* amorphous phase of InGaZnO4 (270 K/ps quench), H atom (neighbours Ga at 1.52 Å (which has 3 O); nearest O at 2.46 and 2.69 Å) at an O vacancy holding two H (charge 0; as two H on metals; the missing O was bonded to 2 In and 1 Ga; nearest metals Ga at 1.8 Å, In at 2.3 Å, Zn at 2.8 Å, In at 2.9 Å and Zn at 3.5 Å): HSE06 on r2SCAN geometries (remark: such values missed their lab check, which had only other elements; a learned potential made the glass; includes a lasting rearrangement of the glass) nuclear quadrupole coupling constant C_Q of ²H 0.086 MHz, η (EFG) 0.06
* a-InGaZnO (In:Ga:Zn = 1:4:1), H atom (neighbours Ga at 1.53 Å (which has 4 O); nearest O at 2.50 and 2.63 Å) at an O vacancy holding one H (charge -1; as H on metal; the missing O was bonded to 1 In and 2 Ga; nearest metals Ga at 1.7 Å, In at 1.8 Å, Ga at 2.3 Å, Ga at 3.2 Å and Ga at 3.3 Å): LAK on r2SCAN geometries (remark: such values missed their lab check, which had only other elements; a learned potential made the glass; metals trap two of the electrons, and in HSE06 such forms are almost never as stable as charge +1) nuclear quadrupole coupling constant C_Q of ²H 0.090 MHz, η (EFG) 0.03
* a-InGaZnO (In:Ga:Zn = 1:2:1), H atom (neighbours Ga at 1.55 Å (which has 3 O); nearest O at 2.57 and 2.66 Å) at an O vacancy holding two H (charge 0; as two H on metals; the missing O was bonded to 1 In, 2 Ga and 1 Zn; nearest metals Ga at 1.8 Å, Ga at 2.1 Å, In at 2.1 Å, Zn at 2.6 Å and Zn at 3.6 Å): HSE06 on r2SCAN geometries (remark: such values missed their lab check, which had only other elements; a learned potential made the glass) nuclear quadrupole coupling constant C_Q of ²H 0.080 MHz, η (EFG) 0.02
* a-InGaZnO (In:Ga:Zn = 5:1:6), H atom (of a hydroxyl; nearest O at 0.971 and 2.18 Å; its O has Zn at 2.05 Å (which has 4 O), In at 2.10 Å (6 O), In at 2.54 Å (6 O)) at interstitial H (charge +1; as a hydroxyl; nearest metals Zn at 2.2 Å, Zn at 2.5 Å, In at 2.6 Å, In at 2.7 Å and Ga at 2.9 Å): LAK on r2SCAN geometries (remark: such values missed their lab check, which had only other elements; a learned potential made the glass) nuclear quadrupole coupling constant C_Q of ²H 0.283 MHz, η (EFG) 0.01
* amorphous indium-zinc oxide (1:5 In:Zn), H atom (neighbours Zn at 1.71 Å (which has 3 O), Zn at 1.76 Å (3 O); nearest O at 2.90 and 2.98 Å) at an O vacancy holding one H (charge -1; as H on metal; the missing O was bonded to 4 Zn; nearest metals Zn at 1.8 Å, Zn at 1.9 Å, Zn at 2.4 Å, Zn at 2.6 Å and Zn at 3.2 Å): r2SCAN (remark: such values missed their lab check, which had only other elements; a learned potential made the glass; it may ionize in a larger cell; metals trap two of the electrons, and in HSE06 such forms are almost never as stable as charge +1) nuclear quadrupole coupling constant C_Q of ²H 0.049 MHz, η (EFG) 0.50
* amorphous In-Ga oxide (In:Ga = 2:1), H atom (of a hydroxyl; nearest O at 1.025 and 1.54 Å; its O has In at 2.08 Å (which has 4 O), In at 2.14 Å (6 O)) at an O vacancy holding two H (charge +2; as one H on metal and a hydroxyl; the missing O was bonded to 3 In and 1 Ga; nearest metals In at 2.1 Å, Ga at 2.1 Å, In at 2.4 Å, In at 2.6 Å and In at 3.3 Å): r2SCAN (remark: such values missed their lab check, which had only other elements; a learned potential made the glass) nuclear quadrupole coupling constant C_Q of ²H 0.142 MHz, η (EFG) 0.16
* amorphous Ga2O3, H atom (neighbours Ga at 1.56 Å (which has 3 O), Ga at 1.92 Å (4 O); nearest O at 2.20 and 2.56 Å) at an O vacancy holding two H (charge +2; as one H on metal and a hydroxyl; the missing O was bonded to 4 Ga; nearest metals Ga at 1.8 Å, Ga at 2.1 Å, Ga at 2.2 Å, Ga at 2.4 Å and Ga at 3.3 Å): HSE06 on r2SCAN geometries (remark: such values missed their lab check, which had only other elements; a learned potential made the glass) nuclear quadrupole coupling constant C_Q of ²H 0.084 MHz, η (EFG) 0.34
* amorphous indium-gallium oxide (3:1 In:Ga), H atom (neighbours In at 1.78 Å (which has 5 O), In at 2.36 Å (5 O); nearest O at 2.54 and 2.67 Å) at an O vacancy holding one H (charge -1; as H on metal; the missing O was bonded to 3 In and 1 Ga; nearest metals Ga at 1.3 Å, In at 1.7 Å, In at 2.6 Å, In at 2.6 Å and In at 3.7 Å): HSE06 on r2SCAN geometries (remark: such values missed their lab check, which had only other elements; a learned potential made the glass; metals trap two of the electrons, and in HSE06 such forms are almost never as stable as charge +1) nuclear quadrupole coupling constant C_Q of ²H 0.057 MHz, η (EFG) 0.08
* a-InGaZnO (In:Ga:Zn = 1:1:4), H atom (neighbours Zn at 1.67 Å (which has 3 O), Zn at 1.79 Å (4 O); nearest O at 2.96 and 2.98 Å) at an O vacancy holding two H (charge +2; as one H on metal and a hydroxyl; the missing O was bonded to 4 Zn; nearest metals Zn at 2.0 Å, Zn at 2.3 Å, Zn at 2.3 Å, Zn at 2.3 Å and Zn at 3.5 Å): r2SCAN (remark: such values missed their lab check, which had only other elements; a learned potential made the glass) nuclear quadrupole coupling constant C_Q of ²H 0.046 MHz, η (EFG) 0.62
* a-InGaZnO (In:Ga:Zn = 3:1:1), H atom (neighbours Ga at 1.74 Å (which has 4 O), In at 1.91 Å (5 O); nearest O at 2.52 and 2.55 Å) at an O vacancy holding one H (charge +1; as H on metal; the missing O was bonded to 2 In and 1 Ga; nearest metals Ga at 1.6 Å, In at 2.2 Å, In at 2.6 Å, In at 3.2 Å and In at 3.6 Å): r2SCAN (remark: such values missed their lab check, which had only other elements; a learned potential made the glass) nuclear quadrupole coupling constant C_Q of ²H 0.056 MHz, η (EFG) 0.39
* a-In2O3, H atom (neighbours In at 1.74 Å (which has 4 O); nearest O at 2.66 and 2.75 Å) at an O vacancy holding two H (charge 0; as two H on metals; the missing O was bonded to 4 In; nearest metals In at 2.1 Å, In at 2.4 Å, In at 2.7 Å, In at 2.8 Å and In at 3.5 Å): HSE06 on r2SCAN geometries (remark: such values missed their lab check, which had only other elements; a learned potential made the glass; includes a lasting rearrangement of the glass) nuclear quadrupole coupling constant C_Q of ²H 0.052 MHz, η (EFG) 0.24
* a-InGaZnO (In:Ga:Zn = 2:2:1), H atom (neighbours Ga at 1.58 Å (which has 4 O); nearest O at 2.68 and 2.75 Å) at interstitial H (charge -1; as H on metal; nearest metals Ga at 1.6 Å, In at 2.7 Å, Zn at 2.8 Å, In at 3.1 Å and Ga at 3.5 Å): HSE06 on r2SCAN geometries (remark: such values missed their lab check, which had only other elements; a learned potential made the glass; usually not the lowest form at this charge; includes a lasting rearrangement of the glass) nuclear quadrupole coupling constant C_Q of ²H 0.067 MHz, η (EFG) 0.04
* amorphous gallium-zinc oxide (2:1 Ga:Zn), H atom (neighbours Ga at 1.56 Å (which has 3 O), Ga at 2.13 Å (4 O); nearest O at 2.38 and 2.65 Å) at interstitial H (charge -1; as H on metal; nearest metals Ga at 1.6 Å, Ga at 2.1 Å, Ga at 2.9 Å, Zn at 3.1 Å and Zn at 3.2 Å): HSE06 on r2SCAN geometries (remark: such values missed their lab check, which had only other elements; a learned potential made the glass; usually not the lowest form at this charge; includes a lasting rearrangement of the glass) nuclear quadrupole coupling constant C_Q of ²H 0.088 MHz, η (EFG) 0.09
* amorphous indium-gallium oxide (1:5 In:Ga), H atom (of a hydroxyl; nearest O at 1.019 and 1.52 Å; its O has Ga at 1.85 Å (which has 4 O), Ga at 1.97 Å (5 O)) at interstitial H (charge -1; as a hydroxyl; nearest metals Ga at 2.5 Å, Ga at 2.5 Å, Ga at 2.7 Å, Ga at 3.0 Å and Ga at 3.1 Å): r2SCAN (remark: such values missed their lab check, which had only other elements; a learned potential made the glass; metals trap two of the electrons, and in HSE06 such forms are almost never as stable as charge +1; includes a lasting rearrangement of the glass) nuclear quadrupole coupling constant C_Q of ²H 0.153 MHz, η (EFG) 0.16
* amorphous In-Ga oxide (In:Ga = 1:1), H atom (neighbours In at 1.88 Å (which has 5 O), In at 2.00 Å (5 O); nearest O at 2.58 and 2.69 Å) at an O vacancy holding one H (charge +1; as H on metal; the missing O was bonded to 2 In and 1 Ga; nearest metals In at 1.8 Å, In at 2.0 Å, Ga at 2.8 Å, In at 3.6 Å and Ga at 3.7 Å): HSE06 on r2SCAN geometries (remark: such values missed their lab check, which had only other elements; a learned potential made the glass; includes a lasting rearrangement of the glass) nuclear quadrupole coupling constant C_Q of ²H 0.040 MHz, η (EFG) 0.66
* a-InGaZnO (In:Ga:Zn = 1:1:2), H atom (neighbours In at 1.73 Å (which has 4 O), Zn at 2.00 Å (4 O); nearest O at 2.34 and 2.64 Å) at an O vacancy holding two H (charge 0; as two H on metals; the missing O was bonded to 3 In and 1 Zn; nearest metals In at 2.1 Å, Zn at 2.3 Å, In at 2.5 Å, In at 2.6 Å and Zn at 3.4 Å): HSE06 on r2SCAN geometries (remark: such values missed their lab check, which had only other elements; a learned potential made the glass; includes a lasting rearrangement of the glass) nuclear quadrupole coupling constant C_Q of ²H 0.056 MHz, η (EFG) 0.30
* a-InGaZnO (In:Ga:Zn = 2:3:1), H atom (neighbours Ga at 1.59 Å (which has 3 O), In at 1.86 Å (5 O); nearest O at 2.64 and 2.64 Å) at an O vacancy holding one H (charge -1; as H on metal; the missing O was bonded to 2 In and 1 Ga; nearest metals Ga at 1.8 Å, In at 2.2 Å, In at 2.2 Å, Ga at 3.4 Å and In at 3.5 Å): HSE06 on r2SCAN geometries (remark: such values missed their lab check, which had only other elements; a learned potential made the glass; it may ionize in a larger cell; metals trap two of the electrons, and in HSE06 such forms are almost never as stable as charge +1; includes a lasting rearrangement of the glass) nuclear quadrupole coupling constant C_Q of ²H 0.112 MHz, η (EFG) 0.09
* a-InGaZnO (In:Ga:Zn = 2:1:2), H atom (of a hydroxyl; nearest O at 0.967 and 2.35 Å; its O has Zn at 2.08 Å (which has 5 O), In at 2.29 Å (4 O)) at interstitial H (charge -1; as a hydroxyl; nearest metals Zn at 2.5 Å, In at 2.7 Å, Ga at 2.7 Å, Ga at 2.9 Å and Ga at 3.0 Å): HSE06 on r2SCAN geometries (remark: such values missed their lab check, which had only other elements; a learned potential made the glass; it may ionize in a larger cell; metals trap two of the electrons, and in HSE06 such forms are almost never as stable as charge +1; includes a lasting rearrangement of the glass) nuclear quadrupole coupling constant C_Q of ²H 0.304 MHz, η (EFG) 0.02
* a-InGaZnO (In:Ga:Zn = 4:2:3), H atom (neighbours Ga at 1.64 Å (which has 3 O), In at 1.92 Å (5 O); nearest O at 2.66 and 2.77 Å) at an O vacancy holding one H (charge +1; as H on metal; the missing O was bonded to 2 In and 1 Ga; nearest metals Ga at 1.6 Å, In at 2.1 Å, In at 2.9 Å, In at 3.1 Å and Ga at 3.2 Å): r2SCAN (remark: such values missed their lab check, which had only other elements; a learned potential made the glass) nuclear quadrupole coupling constant C_Q of ²H 0.076 MHz, η (EFG) 0.20
* a-InGaZnO (In:Ga:Zn = 2:1:1), H atom (neighbours Zn at 1.72 Å (which has 4 O), Zn at 1.81 Å (5 O), In at 2.07 Å (5 O); nearest O at 2.43 and 2.49 Å) at interstitial H (charge -1; as H on metal; nearest metals Zn at 1.7 Å, Zn at 1.8 Å, In at 2.1 Å, In at 3.1 Å and In at 3.3 Å): LAK on r2SCAN geometries (remark: such values missed their lab check, which had only other elements; a learned potential made the glass; usually not the lowest form at this charge) nuclear quadrupole coupling constant C_Q of ²H -0.042 MHz, η (EFG) 0.18
* a-InGaZnO (In:Ga:Zn = 1:3:6), H atom (of a hydroxyl; nearest O at 0.975 and 2.09 Å; its O has Ga at 1.98 Å (which has 4 O), Zn at 2.07 Å (5 O), Zn at 2.10 Å (4 O)) at interstitial H (charge -1; as a hydroxyl; nearest metals Ga at 2.4 Å, Zn at 2.5 Å, Zn at 2.6 Å, Zn at 2.7 Å and Ga at 2.9 Å): HSE06 on r2SCAN geometries (remark: such values missed their lab check, which had only other elements; a learned potential made the glass; metals trap two of the electrons, and in HSE06 such forms are almost never as stable as charge +1; includes a lasting rearrangement of the glass) nuclear quadrupole coupling constant C_Q of ²H 0.272 MHz, η (EFG) 0.05
* amorphous indium-gallium oxide (1:2 In:Ga), H atom (neighbours Ga at 1.68 Å (which has 4 O), Ga at 1.80 Å (4 O); nearest O at 2.34 and 2.43 Å) at an O vacancy holding one H (charge -1; as H on metal; the missing O was bonded to 4 Ga; nearest metals Ga at 1.7 Å, Ga at 2.0 Å, Ga at 2.2 Å, Ga at 2.2 Å and Ga at 3.3 Å): r2SCAN (remark: such values missed their lab check, which had only other elements; a learned potential made the glass; it may ionize in a larger cell; metals trap two of the electrons, and in HSE06 such forms are almost never as stable as charge +1) nuclear quadrupole coupling constant C_Q of ²H -0.044 MHz, η (EFG) 0.84
* a-InGaZnO (In:Ga:Zn = 5:1:3), H atom (of a hydroxyl; nearest O at 1.015 and 1.51 Å; its O has Zn at 2.06 Å (which has 5 O), In at 2.17 Å (6 O), In at 2.39 Å (5 O)) at interstitial H (charge -1; as a hydroxyl; nearest metals Zn at 2.4 Å, In at 2.6 Å, In at 2.7 Å, In at 2.7 Å and In at 2.8 Å): r2SCAN (remark: such values missed their lab check, which had only other elements; a learned potential made the glass; it may ionize in a larger cell; metals trap two of the electrons, and in HSE06 such forms are almost never as stable as charge +1) nuclear quadrupole coupling constant C_Q of ²H 0.155 MHz, η (EFG) 0.02
* a-InGaZnO (In:Ga:Zn = 1:3:2), H atom (neighbours Zn at 1.63 Å (which has 3 O), Ga at 1.77 Å (5 O); nearest O at 2.52 and 2.61 Å) at an O vacancy holding one H (charge -1; as H on metal; the missing O was bonded to 1 In, 1 Ga and 2 Zn; nearest metals Ga at 1.5 Å, Zn at 1.9 Å, Zn at 2.6 Å, In at 2.7 Å and Ga at 3.6 Å): HSE06 on r2SCAN geometries (remark: such values missed their lab check, which had only other elements; a learned potential made the glass; it may ionize in a larger cell; metals trap two of the electrons, and in HSE06 such forms are almost never as stable as charge +1) nuclear quadrupole coupling constant C_Q of ²H 0.072 MHz, η (EFG) 0.26
* amorphous indium-zinc oxide (1:3 In:Zn), H atom (neighbours Zn at 1.71 Å (which has 3 O), In at 1.80 Å (5 O); nearest O at 2.51 and 2.54 Å; H at 2.09 Å) at an O vacancy holding two H (charge 0; as two H on metals; the missing O was bonded to 3 In and 1 Zn; nearest metals In at 2.1 Å, Zn at 2.1 Å, In at 2.2 Å, In at 2.6 Å and Zn at 2.9 Å): LAK on r2SCAN geometries (remark: such values missed their lab check, which had only other elements; a learned potential made the glass) nuclear quadrupole coupling constant C_Q of ²H 0.072 MHz, η (EFG) 0.24
* a-InGaZnO (In:Ga:Zn = 3:1:2), H atom (neighbours Zn at 1.72 Å (which has 3 O), Ga at 1.73 Å (4 O); nearest O at 2.50 and 2.65 Å) at an O vacancy holding two H (charge 0; as two H on metals; the missing O was bonded to 1 In, 1 Ga and 2 Zn; nearest metals Zn at 1.9 Å, Ga at 1.9 Å, Zn at 2.2 Å, In at 2.8 Å and Ga at 3.4 Å): r2SCAN (remark: such values missed their lab check, which had only other elements; a learned potential made the glass) nuclear quadrupole coupling constant C_Q of ²H 0.059 MHz, η (EFG) 0.43
* amorphous gallium-zinc oxide (1:5 Ga:Zn), H atom (neighbours Zn at 1.67 Å (which has 3 O), Zn at 1.68 Å (3 O); nearest O at 2.89 and 2.90 Å) at an O vacancy holding one H (charge +1; as H on metal; the missing O was bonded to 4 Zn; nearest metals Zn at 1.7 Å, Zn at 2.1 Å, Zn at 2.8 Å, Zn at 3.2 Å and Zn at 3.6 Å): r2SCAN (remark: such values missed their lab check, which had only other elements; a learned potential made the glass; includes a lasting rearrangement of the glass) nuclear quadrupole coupling constant C_Q of ²H 0.065 MHz, η (EFG) 0.41
* amorphous indium-zinc oxide (5:1 In:Zn), H atom (of a hydroxyl; nearest O at 1.007 and 1.65 Å; its O has In at 2.24 Å (which has 6 O), In at 2.27 Å (6 O), In at 2.33 Å (6 O)) at interstitial H (charge +1; as a hydroxyl; nearest metals Zn at 2.2 Å, In at 2.5 Å, In at 2.5 Å, Zn at 2.7 Å and In at 2.8 Å): LAK on r2SCAN geometries (remark: such values missed their lab check, which had only other elements; a learned potential made the glass) nuclear quadrupole coupling constant C_Q of ²H 0.172 MHz, η (EFG) 0.13
* amorphous indium-zinc oxide (1:1 In:Zn), H atom (neighbours Zn at 1.76 Å (which has 3 O), In at 1.97 Å (5 O); nearest O at 2.72 and 2.75 Å) at an O vacancy holding one H (charge +1; as H on metal; the missing O was bonded to 1 In and 3 Zn; nearest metals Zn at 1.7 Å, In at 2.2 Å, Zn at 2.4 Å, Zn at 2.5 Å and In at 3.3 Å): HSE06 on r2SCAN geometries (remark: such values missed their lab check, which had only other elements; a learned potential made the glass) nuclear quadrupole coupling constant C_Q of ²H 0.056 MHz, η (EFG) 0.17
* a-InGaZnO (In:Ga:Zn = 10:1:1), H atom (of a hydroxyl; nearest O at 0.968 and 2.53 Å; its O has In at 2.12 Å (which has 6 O), In at 2.20 Å (5 O)) at an O vacancy holding two H (charge +2; as one H on metal and a hydroxyl; the missing O was bonded to 3 In; nearest metals In at 1.8 Å, In at 2.3 Å, In at 2.3 Å, In at 3.2 Å and In at 3.6 Å): HSE06 on r2SCAN geometries (remark: such values missed their lab check, which had only other elements; a learned potential made the glass) nuclear quadrupole coupling constant C_Q of ²H 0.296 MHz, η (EFG) 0.05